Simulation summary

crystal; space group; method; result
CsMnBr3; P63/mmc; r²SCAN+U+rVV10; "magnitude of C_Q(Mn) 2.13 MHz; highest pure quadrupole resonance frequency of manganese 0.639 MHz; principal EFG component V_zz at the Br site -12.0 ×10²¹ V/m²; Br quadrupolar asymmetry parameter η_Q 0.56; magnitude of C_Q(Br) 89.5 MHz; highest pure quadrupole resonance frequency of bromine 47.1 MHz"
MgInGa14; Amm2; r²SCAN; "magnitude of C_Q(In) 49.1 MHz; highest pure quadrupole resonance frequency of indium 8.13 MHz"